DFT results

SevenNet-l3i5 (machine-learned potential) gives HfSnSi2O8 (#2) a transverse sound velocity v_t of the polycrystalline aggregate of 4.260 km s⁻¹ and a Debye temperature (elastic) of 651.0 K.